Calculated properties

bare, unpassivated (110) RuAl, surface Ru atom (bonded to 6 Al and 4 Ru, and to I of the adsorbate; level with the adsorbate-free surface's top heavy atom; one of 4 alike) beside intact adsorbed TiI4, surface concentration Γ = 1.00 nm⁻²
functional: r2SCAN ΔSCF on r2SCAN+rVV10 geometries
remark: its lab check passed, but had no case like this; partly dissociated, with a bond stretched by over 18%; at best metastable, as a reacted form is lower
ruthenium 3d5/2 core-electron binding energy shift (ΔCEBE) from the same level in the substrate: 0.02 eV
initial-state contribution to the Ru 3d5/2 core-level shift relative to the substrate peak: 0.05 eV
final-state contribution to the Ru 3d5/2 core-level shift relative to the substrate peak: -0.03 eV